A (111) slab of ZnPt₂Co (P4/mmm) was studied in r²SCAN, where its work function equals 4.9 eV.
A (331) slab of InTh₂Sb (Fm-3m) was studied in r2SCAN+rVV10, where its work function equals 3.8 eV.